Computed values

Within r2SCAN-D4/SMD//B3LYP-D4, the aqueous cleavage of the Y-O bond of Y(OH)F(H2O)-OY(OH)2(H2O) (a cluster model of Y2O3) by acid hydrolysis with H3O⁺ (3 further explicit waters, etchant at 1 mol/L, hydrolysis) (remark: this method missed its lab check; includes the metal's uptake of water; the metal may hold too few waters; forms with a further bridge, which can be much lower, were left out) is found to have a G(reactant complex) − G(separated reactants) at 25 °C of -134.0 kJ/mol, a Gibbs energy of the activated complex for yttrium–oxygen bond rupture minus that of the isolated reactants at 25 °C of -91.2 kJ/mol and a free energy of the product complex with respect to the isolated reactants at 25 °C of -104.8 kJ/mol.
the aqueous cleavage of the Si-Ge bond of Si(OH)3-GeH3 (a cluster model of SiGe) by OH⁻ with N(CH3)4⁺ (3 further explicit waters, etchant at 1 mol/L, its parts already together, associative path) was studied in PBE0-D3(BJ)/SMD//B3LYP-D4 (remark: this method missed its lab check), where its G(reactant complex) − G(separated reactants) at 25 °C equals -26.1 kJ/mol, its activation free energy from the separated reactants to the first transition state (Si–O bond formation) at 25 °C equals 36.3 kJ/mol, its G_rel of the 1st intermediate (adduct, T = 25 °C, referenced to separated reactants) equals 2.6 kJ/mol, its Gibbs free energy of TS2 (Si–Ge bond cleavage) relative to the separated reactants at 25 °C equals 5.8 kJ/mol, its free energy of intermediate 2, with the bond cleaved and a new group on the centre, relative to the isolated reactants at 25 °C equals -50.8 kJ/mol and its free energy of the third activated complex (H transfer) relative to the sum of the individual reactant free energies at 25 °C equals -34.8 kJ/mol.
the aqueous cleavage of the Si-H bond of Si-H on the dimer of a nine-atom cage cut from Si(100) and capped with H (a cluster model of silicon) by F⁻ (3 further explicit waters, etchant at 1 mol/L, associative path) was studied in PBE0-D3(BJ)/SMD//B3LYP-D4 (remark: this method missed its lab check), where its G(reactant complex) − G(separated reactants) at 25 °C equals 35.3 kJ/mol, its activation free energy from the separated reactants to the first transition state (Si–F bond formation) at 25 °C equals 75.7 kJ/mol, its free energy of the adduct intermediate relative to the isolated reactants at 25 °C equals 57.8 kJ/mol and its ΔG(TS2, Si–H cleavage + H transfer) vs. separated reactants at 25 °C equals 130.6 kJ/mol.
Si–H bond cleavage by water, assisted by aqueous NH₃, in Si(SiH₃)₂F-H (a cluster model of Si) (3 further explicit waters, etchant at 1 mol/L, associative path) was studied in ωB97M-V/C-PCM//B3LYP-D4 (remark: this method missed its lab check), where its G(reactant complex) − G(separated reactants) at 25 °C equals 22.1 kJ/mol, its Gibbs free energy of the first transition state (Si-O bond formation and H transfer) relative to the separated reactants at 25 °C equals 28.8 kJ/mol, its free energy of the adduct intermediate relative to the isolated reactants at 25 °C equals 20.2 kJ/mol, its ΔG(TS2, Si–H cleavage + H transfer) vs. separated reactants at 25 °C equals 57.8 kJ/mol and its free energy of the product complex with respect to the isolated reactants at 25 °C equals -61.3 kJ/mol.
Within r2SCAN-D4/SMD//B3LYP-D4, H₂PO₄⁻-induced splitting of Si(CH₃)₂(NH₂)-NHSiH₃ (SiCN model cluster) at its Si–N bond under aqueous conditions (3 further explicit waters, etchant at 1 mol/L, associative path) (remark: this method missed its lab check) is found to have a G(reactant complex) − G(separated reactants) at 25 °C of 1.2 kJ/mol, an activation free energy from the separated reactants to the first transition state (Si–O bond formation) at 25 °C of 39.0 kJ/mol, a G_rel of the 1st intermediate (adduct, T = 25 °C, referenced to separated reactants) of -2.2 kJ/mol, a ΔG(separated reactants → TS2) at 25 °C (H transfer) of 9.3 kJ/mol, a second-intermediate free energy referenced to the free reactants (adduct, 25 °C) of -8.0 kJ/mol and a Gibbs free energy of TS3 (Si-N bond cleavage) relative to the separated reactants at 25 °C of -1.1 kJ/mol.
the aqueous cleavage of the Si-O bond of Si(CH3)2-O in the ring Si(CH3)2O(SiH2O)3 (a cluster model of a low-k organosilicate) by HF with H3O⁺ (3 further explicit waters, etchant at 1 mol/L, its parts already together, direct path with no adduct) was studied in r2SCAN-D4/SMD//B3LYP-D4 (remark: this method missed its lab check), where its G(reactant complex) − G(separated reactants) at 25 °C equals 32.8 kJ/mol, its free-energy barrier from the separated reactants at 25 °C for forming Si–F and breaking Si–O with 3 H transfers equals 88.3 kJ/mol and its free energy of the product complex with respect to the isolated reactants at 25 °C equals 16.6 kJ/mol.
the aqueous cleavage of the Si-Si bond of Si(OH)3-SiH2SiH3 (a cluster model of silicon) by water (3 further explicit waters, in pure water, associative path) was studied in ωB97M-V/SMD//B3LYP-D4 (remark: this method missed its lab check), where its G(reactant complex) − G(separated reactants) at 25 °C equals 9.9 kJ/mol, its G_rel of the 1st intermediate (adduct, T = 25 °C, referenced to separated reactants) equals 49.9 kJ/mol, its free-energy change at 25 °C on going from the separated reactants to the second transition state (in which Si–Si breaks and H is transferred) equals 90.2 kJ/mol, its free energy of intermediate 2, with the bond cleaved and a new group on the centre, relative to the isolated reactants at 25 °C equals 57.2 kJ/mol, its G_rel of the 3rd TS (2 H transfers, T = 25 °C, separated reactants as reference) equals 64.0 kJ/mol and its free energy of the product complex with respect to the isolated reactants at 25 °C equals -92.4 kJ/mol.
the aqueous cleavage of the B-O bond of BF₂-OSi(OH)₃ (a cluster model of borosilicate glass) by OH⁻ with N(CH₃)₄⁺ (3 further explicit waters, etchant at 1 mol/L, its parts already together, associative path) was studied in PBE0-D3(BJ)/SMD//B3LYP-D4 (remark: this method missed its lab check), where its G(reactant complex) − G(separated reactants) at 25 °C equals -30.4 kJ/mol, its G_rel of the 1st intermediate (adduct, T = 25 °C, referenced to separated reactants) equals -113.6 kJ/mol, its ΔG‡ of TS2 (3 H transfers) measured from the separated reactants at 25 °C equals -24.9 kJ/mol, its second-intermediate free energy referenced to the free reactants (adduct, 25 °C) equals -23.8 kJ/mol, its Gibbs free energy of TS3 (B-O bond cleavage) relative to the separated reactants at 25 °C equals -21.0 kJ/mol and its free energy of the product complex with respect to the isolated reactants at 25 °C equals -112.1 kJ/mol.
Within ωB97M-V/SMD//B3LYP-D4, the aqueous-phase oxidation of Cd(OH)(H₂O)₂-SH (a model cluster for CdS) with H₂O₂ at the Cd-S bond (3 further explicit waters, etchant at 1 mol/L, multistep oxidation) (remark: this method missed its lab check; includes the metal's uptake of water; the metal may hold too few waters) is found to have a G(reactant complex) − G(separated reactants) at 25 °C of -2.6 kJ/mol, a Gibbs energy of the first transition state relative to the separated reactants (Cd-O forms and Cd-O breaks, 25 °C) of 17.4 kJ/mol, a G_rel of the intermediate after coordination of a new non-water ligand to the metal and before bond cleavage (25 °C, reference: separated reactants) of -3.7 kJ/mol and a free energy of the product complex with respect to the isolated reactants at 25 °C of -149.1 kJ/mol.
the aqueous cleavage of the Si-O bond of Si(CH3)F2-OSiH3 (a cluster model of a low-k organosilicate) by H3PO4 (3 further explicit waters, etchant at 1 mol/L, associative path) was studied in ωB97M-V/SMD//B3LYP-D4 (remark: this method missed its lab check), where its G(reactant complex) − G(separated reactants) at 25 °C equals 31.4 kJ/mol, its activation free energy from the separated reactants to the first transition state (Si–O bond formation) at 25 °C equals 52.0 kJ/mol, its G_rel of the 1st intermediate (adduct, T = 25 °C, referenced to separated reactants) equals 47.8 kJ/mol, its ΔG(separated reactants → TS2) at 25 °C (H transfer) equals 68.4 kJ/mol, its second-intermediate free energy referenced to the free reactants (adduct, 25 °C) equals 60.7 kJ/mol and its free energy of the product complex with respect to the isolated reactants at 25 °C equals 38.4 kJ/mol.
Si–Si bond oxidation by H₂O₂ in the presence of NH₃ in water (SiH(SiH₃)F-SiH₃ cluster model of Si) (3 further explicit waters, etchant at 1 mol/L, its parts already together, multistep oxidation) was studied in ωB97M-V/SMD//B3LYP-D4 (remark: this method missed its lab check), where its G(reactant complex) − G(separated reactants) at 25 °C equals 18.3 kJ/mol, its free energy of the adduct intermediate relative to the isolated reactants at 25 °C equals 2.1 kJ/mol, its ΔG(isolated reactants → TS2) at 25 °C (Si-O formation, Si-Si and O-O cleavage and 2 H transfers in TS2) equals 35.8 kJ/mol and its free energy of the product complex with respect to the isolated reactants at 25 °C equals -520.9 kJ/mol.
Within ωB97M-V/C-PCM//B3LYP-D4, the aqueous cleavage of the Ge-Ge bond of GeH2(OH)-GeH3 (a cluster model of germanium) by acid hydrolysis with H3O⁺ (3 further explicit waters, etchant at 1 mol/L, direct path with no adduct) (remark: this method missed its lab check; probably too high, as the hydronium must stay beside the bond) is found to have a G(reactant complex) − G(separated reactants) at 25 °C of 24.5 kJ/mol, a TS ΔG relative to infinitely separated reactants, Ge-O bond formation, Ge-Ge bond cleavage and H transfer, 25 °C of 199.1 kJ/mol and a free energy of the product complex with respect to the isolated reactants at 25 °C of 36.3 kJ/mol.
the aqueous cleavage of the Si-Si bond of SiH(OSiH3)2-SiH3 (a cluster model of silicon's native oxide) by acid hydrolysis with H3O⁺ (3 further explicit waters, etchant at 1 mol/L, direct path with no adduct) was studied in PBE0-D3(BJ)/SMD//B3LYP-D4 (remark: this method missed its lab check; probably too high, as the hydronium must stay beside the bond), where its G(reactant complex) − G(separated reactants) at 25 °C equals 39.2 kJ/mol, its ΔG‡ relative to separated reactants (Si-O forming, Si-Si breaking, 2 H transfers, 25 °C) equals 158.3 kJ/mol and its free energy of the product complex with respect to the isolated reactants at 25 °C equals -58.9 kJ/mol.
the reaction of InCl₂(H₂O)–NHIn(OH)₂(H₂O) (model compound for InN) with HF and the H₃O⁺ ion that cleaves the In–N linkage in water (3 further explicit waters, etchant at 1 mol/L, its parts already together, a path on which the metal first binds the new group) was studied in r2SCAN-D4/SMD//B3LYP-D4 (remark: this method missed its lab check; includes the metal's uptake of water; the metal may hold too few waters; forms with a further bridge, which can be much lower, were left out), where its G(reactant complex) − G(separated reactants) at 25 °C equals -99.5 kJ/mol, its activation free energy from the separated reactants to the first transition state (In–F bond formation) at 25 °C equals -85.5 kJ/mol, its G_rel of the intermediate after coordination of a new non-water ligand to the metal and before bond cleavage (25 °C, reference: separated reactants) equals -103.5 kJ/mol and its G_rel of transition state 2 (H transfer and In–N bond rupture, 25 °C, zero at the isolated reactants) equals -42.5 kJ/mol.
HF₂⁻-induced Ge–O bond breaking in the oxidized-SiGe model compound Ge(OH)₃-OSiH₃ in water (no further explicit waters, etchant at 1 mol/L, associative path) was studied in r2SCAN-D4/SMD//B3LYP-D4 (remark: this method missed its lab check; with so few waters the separated reactants lie too high, so the etchant seems too reactive), where its G(reactant complex) − G(separated reactants) at 25 °C equals -10.9 kJ/mol, its activation free energy from the separated reactants to the first transition state (Ge–F bond formation) at 25 °C equals -4.5 kJ/mol, its free energy of the adduct intermediate relative to the isolated reactants at 25 °C equals -14.0 kJ/mol, its G_rel of transition state 2 (H transfer and Ge–O bond rupture, 25 °C, zero at the isolated reactants) equals 13.4 kJ/mol and its free energy of the product complex with respect to the isolated reactants at 25 °C equals -34.3 kJ/mol.
the reaction of Ge(OGeH₃)(OH)₂–OGeH₃ (model compound for GeO₂) with HF and the H₃O⁺ ion that cleaves the Ge–O linkage in water (3 further explicit waters, etchant at 1 mol/L, its parts already together, associative path) was studied in ωB97M-V/C-PCM//B3LYP-D4 (remark: this method missed its lab check), where its G(reactant complex) − G(separated reactants) at 25 °C equals 38.6 kJ/mol, its Gibbs free energy of the first transition state (Ge-F bond formation and H transfer) relative to the separated reactants at 25 °C equals 26.1 kJ/mol, its G_rel of the 1st intermediate (adduct, T = 25 °C, referenced to separated reactants) equals 5.0 kJ/mol, its second-intermediate free energy referenced to the free reactants (adduct, 25 °C) equals 1.0 kJ/mol, its Gibbs free energy of TS2 (Ge–O bond cleavage) relative to the separated reactants at 25 °C equals 19.8 kJ/mol and its free energy of the product complex with respect to the isolated reactants at 25 °C equals 9.6 kJ/mol.
HF₂⁻-driven scission of the Ge–O bond of Ge(GeH₃)₂(OH)–OGeH₃, a cluster model of native germanium oxide, in aqueous solution (3 further explicit waters, etchant at 1 mol/L, associative path) was studied in ωB97M-V/C-PCM//B3LYP-D4 (remark: this method missed its lab check), where its G(reactant complex) − G(separated reactants) at 25 °C equals 24.2 kJ/mol, its Gibbs free energy of the first transition state (Ge-F bond formation and H transfer) relative to the separated reactants at 25 °C equals 52.9 kJ/mol, its free energy of the adduct intermediate relative to the isolated reactants at 25 °C equals 39.6 kJ/mol and its free energy of the product complex with respect to the isolated reactants at 25 °C equals 34.4 kJ/mol.
Within ωB97M-V/SMD//B3LYP-D4, H₃O⁺-mediated hydrolytic rupture of the Ge–N bond of the oxidized germanium nitride surface model GeF₃-NH₂ in aqueous acid (3 further explicit waters, etchant at 1 mol/L, associative path) (remark: this method missed its lab check) is found to have a G(reactant complex) − G(separated reactants) at 25 °C of 35.6 kJ/mol, an activation free energy from the separated reactants to the first transition state (Ge–O bond formation) at 25 °C of 37.1 kJ/mol, a G_rel of the 1st intermediate (adduct, T = 25 °C, referenced to separated reactants) of 15.2 kJ/mol, a second-intermediate free energy referenced to the free reactants (adduct, 25 °C) of -23.9 kJ/mol, a Gibbs energy ΔG of transition state 3 (germanium–oxygen bond formation) at 25 °C with respect to the reactants at infinite separation of -13.0 kJ/mol and a relative Gibbs energy of intermediate 3 (adduct, 25 °C, separated reactants = 0) of -67.2 kJ/mol.
Within PBE0-D3(BJ)/SMD//B3LYP-D4, the aqueous cleavage of the Si-O bond of Si-OH at a corner of the cube Si8O12, whose other corners bear H (a cluster model of SiO2) by F⁻ (3 further explicit waters, etchant at 1 mol/L, associative path) (remark: this method missed its lab check) is found to have a G(reactant complex) − G(separated reactants) at 25 °C of 16.1 kJ/mol, an activation free energy from the separated reactants to the first transition state (Si–F bond formation) at 25 °C of 52.3 kJ/mol, a free energy of the adduct intermediate relative to the isolated reactants at 25 °C of 32.3 kJ/mol, a Gibbs free energy of TS2 (Si–O bond cleavage) relative to the separated reactants at 25 °C of 112.4 kJ/mol and a free energy of the product complex with respect to the isolated reactants at 25 °C of 92.4 kJ/mol.
Within ωB97M-V/SMD//B3LYP-D4, OH⁻-induced splitting of Ga(OH)F(H₂O)-NHGa(OH)₂(H₂O) (GaN model cluster) at its Ga–N bond under aqueous conditions (3 further explicit waters, etchant at 1 mol/L, hydrolysis) (remark: this method missed its lab check; includes the metal's uptake of water; the metal may hold too few waters; forms with a further bridge, which can be much lower, were left out) is found to have a G(reactant complex) − G(separated reactants) at 25 °C of -50.7 kJ/mol, a Gibbs energy of the activated complex for gallium–nitrogen bond rupture minus that of the isolated reactants at 25 °C of 3.7 kJ/mol and a free energy of the product complex with respect to the isolated reactants at 25 °C of -60.2 kJ/mol.
Within ωB97M-V/SMD//B3LYP-D4, the aqueous cleavage of the Zn-O bond of Zn(OH)(H2O)2-OZn(OH)(H2O)2 (a cluster model of an oxide of In, Ga, Zn or Sn, such as IGZO or ITO) by acid hydrolysis with H3O⁺ (3 further explicit waters, etchant at 1 mol/L, hydrolysis) (remark: this method missed its lab check; includes the metal's uptake of water; the metal may hold too few waters; forms with a further bridge, which can be much lower, were left out) is found to have a G(reactant complex) − G(separated reactants) at 25 °C of -59.9 kJ/mol and a Gibbs energy of the activated complex for zinc–oxygen bond rupture minus that of the isolated reactants at 25 °C of -24.4 kJ/mol.
Within r2SCAN-D4/SMD//B3LYP-D4, HF₂⁻-induced splitting of Si(OSiH₃)F₂-OSiH₃ (SiO₂ model cluster) at its Si–O bond under aqueous conditions (6 further explicit waters, etchant at 1 mol/L, associative path) (remark: this method missed its lab check) is found to have a G(reactant complex) − G(separated reactants) at 25 °C of 25.3 kJ/mol, an activation free energy from the separated reactants to the first transition state (Si–F bond formation) at 25 °C of 28.7 kJ/mol, a G_rel of the 1st intermediate (adduct, T = 25 °C, referenced to separated reactants) of 1.7 kJ/mol, a free energy of the second transition state (Si–F bond formation and hydrogen transfer) with respect to the isolated reactants at 25 °C of 29.4 kJ/mol, a second-intermediate free energy referenced to the free reactants (adduct, 25 °C) of -5.2 kJ/mol and a relative Gibbs energy of intermediate 3 (adduct, 25 °C, separated reactants = 0) of -5.6 kJ/mol.
the aqueous-phase oxidation of In(OH)₂(H₂O)-PH₂ (a model cluster for InP) with H₂O₂ at the In-P bond (4 further explicit waters, etchant at 1 mol/L, multistep oxidation) was studied in ωB97M-V/C-PCM//B3LYP-D4 (remark: this method missed its lab check; includes the metal's uptake of water; the metal may hold too few waters), where its G(reactant complex) − G(separated reactants) at 25 °C equals -31.3 kJ/mol, its ΔG_INT1 vs. separate reactants (oxidant split, bond unbroken, no new ligand other than H2O on the metal, 25 °C) equals -341.7 kJ/mol, its ΔG‡ of TS2 (2 H transfers) measured from the separated reactants at 25 °C equals -319.1 kJ/mol, its relative Gibbs free energy of intermediate 2 vs. separated reactants, target bond still intact, no new ligand other than water on the metal after oxidant cleavage, at 25 °C equals -322.2 kJ/mol, its Gibbs free energy of TS3 (In-P bond cleavage) relative to the separated reactants at 25 °C equals -318.8 kJ/mol and its free energy of the product complex with respect to the isolated reactants at 25 °C equals -442.1 kJ/mol.
Si–Ge bond scission in aqueous SiH(GeH₃)(OH)-GeH₃, a molecular model of SiGe, by H2O with the aid of NH₃ (3 further explicit waters, etchant at 1 mol/L, associative path) was studied in ωB97M-V/SMD//B3LYP-D4 (remark: this method missed its lab check), where its G(reactant complex) − G(separated reactants) at 25 °C equals 18.8 kJ/mol, its Gibbs free energy of the first transition state (Si-O bond formation and H transfer) relative to the separated reactants at 25 °C equals 49.8 kJ/mol, its G_rel of the 1st intermediate (adduct, T = 25 °C, referenced to separated reactants) equals 42.5 kJ/mol, its free energy of intermediate 2, with the bond cleaved and a new group on the centre, relative to the isolated reactants at 25 °C equals 10.3 kJ/mol, its free energy of the third activated complex (H transfer) relative to the sum of the individual reactant free energies at 25 °C equals 27.0 kJ/mol and its free energy of the product complex with respect to the isolated reactants at 25 °C equals -64.1 kJ/mol.